| Formula | Symmetry | Case | experimental value | Theory | Result |
|---|---|---|---|---|---|
| Al₄Ru₁₅Mn | P4/mmm | - | - | GGA-PBE | a 3.802 angstrom; c lattice constant 19.17 angstrom |
| WOSe | P6̄m2 | - | - | rev-vdW-DF2 | a 3.031 angstrom; c lattice constant 11.84 angstrom; crystallographic density D_x 9.831 g cm⁻³; average nearest-neighbor distance 2.314 angstrom |
| PdPt2Co3O6 | C2/m | - | - | r²SCAN | a 4.897 angstrom; cell length b 8.482 angstrom; c lattice constant 6.155 angstrom; crystallographic density D_x 10.37 g cm⁻³; average nearest-neighbor distance 1.922 angstrom; angle between the a and c axes of the conventional cell 105.4 degrees |
| manganese orthotitanate (Mn₂TiO₄) | Fd3̄m | at 10 GPa | Mn2TiO4 (spinel, Fd-3m) at ambient pressure: a = 8.67 Å; Mn2TiO4 (β, cubic spinel, Fd-3m) at ambient pressure: density 4.506 g/cm³ (X-ray density) | GGA-PBEsol | a 8.410 angstrom; crystallographic density D_x 4.952 g cm⁻³; average nearest-neighbor distance 1.912 angstrom; average of the 6 shortest interatomic distances from the Mn site 2.091 angstrom |
| rock-salt scandium mononitride | - | - | a = 4.502 Å (rocksalt), density 4.21 g/cm³ (cubic, theoretical (fully dense) density) | GGA-PBE | a 4.511 angstrom; crystallographic density D_x 4.266 g cm⁻³; average nearest-neighbor distance 2.256 angstrom |
| SnAuNi₂ | Cmcm | -1.2% uniaxial strain along [100] | - | GGA-PBEsol | a 5.993 angstrom; cell length b 8.835 angstrom; c lattice constant 4.301 angstrom; crystallographic density D_x 12.63 g cm⁻³; average nearest-neighbor distance 2.591 angstrom; shortest center-to-vertex distance in the Sn coordination polyhedron 2.586 angstrom |
| cubic double perovskite WCrSr₂O₆ | - | - | a = 7.832 Å (double perovskite) | GGA-PBEsol | a 7.789 angstrom; crystallographic density D_x 7.128 g cm⁻³; average nearest-neighbor distance 2.108 angstrom |
| Sn₄Co₈Er₃ | P6₃mc | - | - | GGA-PBE | a 8.865 angstrom; c lattice constant 7.410 angstrom |
| LaNi4As2 | P42/mnm | - | - | GGA-PBE | a 7.445 angstrom; c lattice constant 3.801 angstrom |
| In2CO | P4/mmm | - | - | GGA-PBE | a 3.439 angstrom; c lattice constant 4.648 angstrom; crystallographic density D_x 7.783 g cm⁻³; average nearest-neighbor distance 2.324 angstrom; shortest center-to-vertex distance in the C coordination polyhedron 2.324 angstrom; maximum first-shell C–neighbour separation r_max 2.432 angstrom |
| Nb2O5 | Pbam | +1.5% biaxial strain in the (010) plane | unstrained Nb2O5 (phase not stated): density 4.55 g/cm³ | GGA-PBE | a 5.811 angstrom; cell length b 12.02 angstrom; c lattice constant 3.638 angstrom; crystallographic density D_x 3.474 g cm⁻³; average nearest-neighbor distance 1.857 angstrom; shortest center-to-vertex distance in the Nb coordination polyhedron 1.800 angstrom |
| Cu₂LiNaTe₂ | P3̄m1 | - | - | GGA-PBE | a 4.376 angstrom; c lattice constant 7.777 angstrom; crystallographic density D_x 5.307 g cm⁻³; average nearest-neighbor distance 2.772 angstrom |